| Compound | Symmetry | Case | Functional | Remark | Result |
|---|---|---|---|---|---|
| Ga-Zn-O in the amorphous phase (Ga:Zn at. ratio 5:1) | - | O atom (bonded to 2 Ga and 1 Zn; 2.30 Å from the defect) at an O vacancy with one H 4.0 Å away (charge +1; as H on metal; the missing O was bonded to 3 Ga; the metals nearest to the vacant site are Ga at 1.7 Å, Ga at 2.1 Å, Ga at 2.4 Å, Ga at 3.0 Å and Ga at 3.4 Å) | HSE06 on r²SCAN geometries | such values missed their lab check; a learned potential made the glass; includes a lasting rearrangement of the glass | quadrupole coupling C_Q of ¹⁷O 6.42 MHz |
| Ru(0001) with 0.25 ML of O in hcp hollows, (2×2) | - | band of the bend of CH bonded to two C and Ru (mixed with the C-C stretch of CH bonded to two C and Ru; the 2nd highest in wavenumber of 7 such; 2 modes per cell) at the reacting site after the step RuCp2 → Ru(C5H5)* + C5H5*, 1.0 nm² per periodic cell | r²SCAN+rVV10 | not checked against measurements; the product may have lower forms | infrared intensity (per cell, field normal to the surface) 0.0 km/mol |
| α-cristobalite SiO2(101) with 4.9 single silanols per nm² | - | N atom (in NH; bonded to H, and to O of the surface; accepting an H bond from O) of reacted atomic N (turned into NH (with H from the slab, on O)), coverage 0.61 per nm² | r²SCAN ΔSCF on r²SCAN+rVV10 geometries | its lab check passed, but had no case like this; other products may be lower; less sure, as electrons probably drifted into a level that the hole pulls down; about the mean of a spin-split line | core-level N 1s binding energy (from the vacuum level of the adsorbate-free surface, calibrated to one measured line) 406.78 eV |
| bare TiN(100) | - | B atom (bonded to 3 C, and to N of the surface) of intact adsorbed BMe3, coverage 0.86 per nm² | r²SCAN on r²SCAN+rVV10 geometries | - | Bader charge of B (ground state) 1.96 e |
| the aqueous cleavage of the Al-P bond of Al(OH)2(H2O)-PH2 (a cluster model of AlP) by acid hydrolysis with H3O⁺ | - | 3 further explicit waters, etchant at 1 mol/L, hydrolysis | LC-ωPBE-D3(BJ)/SMD//B3LYP-D4 | this method missed its lab check; in ωB97M-V/SMD it lies below a neighboring minimum, so is no barrier from that side; includes the metal's uptake of water; the metal may hold too few waters | Gibbs energy of the second transition state relative to the separated reactants (Al-P breaks, 25 °C) -61.9 kJ/mol |
| uncovered (110) face of tantalum | - | surface Ta atom (bonded to 10 Ta, and to 2 C and Hf of the adsorbate; 0.1 Å above the adsorbate-free surface's top heavy atom) beside intact adsorbed HfCp(NMe2)3, adsorbed at an areal density of 0.81/nm² | RPBE ΔSCF on r²SCAN+rVV10 geometries | its lab check passed, but had no case like this; partly dissociated, with a bond stretched by over 18% | core-level Ta 4f7/2 binding energy (from the Fermi level, calibrated to one measured line) 21.99 eV; core-level Ta 4f7/2 binding-energy shift (relative to the substrate's own line) 0.42 eV |
| sapphire (Al2O3) | - | (Ge(Al) + F(O)) complex, charge -1, spin 1/2, about C1 symmetry, nucleus: O with 3 Al at 1.77 to 1.87 Å, 2.72 Å from the atom with the most spin | hybrid DFT (HSE06) | this charge is never the stable one | net p spin on the atom (in its PAW sphere) 0.022 electrons |
| the aqueous cleavage of the Si-N bond of SiH-NH at a corner of the cage Si4(NH)6, whose other corners bear H (a cluster model of silicon nitride) by water (helped by H3PO4) | - | 3 further explicit waters, etchant at 1 mol/L, associative path | ωB97M-V/SMD//B3LYP-D4 | this method missed its lab check; the change with temperature is unreliable; rough, as its top isn't a saddle; ωB97M-V's Si-N barriers are far below those from measured etch rates | Gibbs energy barrier at 80 °C (largest rise from the reactants or any minimum reached first) 19.1 kJ/mol |
| dissociation of adsorbed Cp into adsorbed cyclo[CCHCHCHCH] and an adsorbed H atom on Rh(100) | - | - | rev-vdW-DF2 | this method missed its lab check | activation barrier from the adsorbed reactant 1.32 eV |
| HfZrO4 | Pc | Al on Hf's site next to Y on Hf's site, polar orthorhombic phase, Hf and Zr in alternate (001) planes, charge -1, spin 1/2, about C1 symmetry, nucleus: Hf with 7 O at 2.06 to 2.22 Å, 3.63 Å from the atom with the most spin | hybrid DFT (HSE06) | this charge is never the stable one | net spin on the atom (in its Voronoi cell) -0.001 electrons; net d spin on the atom (in its PAW sphere) -0.001 electrons |
| hydroxylated monoclinic HfO2(-111), with 2.3 terminal OH and 2.3 bridging OH per nm² | - | band of the antisymmetric Hf-O stretch of O bonded to three Hf and Mo (mixed with the Hf-O stretch of O bonded to Hf and Mo; Mo-O stretch of O bonded to three Hf and Mo; one mode per cell) at the reacting site after the step O-H* + MoO2Cl2 → O-MoO2Cl* + HCl, 1.3 nm² cell | r²SCAN+rVV10 | not checked against measurements; the product may have lower forms; less sure, as it couples to atoms that were held | infrared intensity (per cell, field normal to the surface) 0.4 km/mol |
| elementary step SiH3CH3* → SiH2CH3* + H* on the F-precovered (5.1 per nm²) Si-terminated IrSi(011) surface, axes b < a < c | - | slab cell with a surface area of 1.57 nm² | RPBE//rev-vdW-DF2 | any barrier to entering the layer is left out | energy of the transition state relative to the gas-phase reactant 0.23 eV |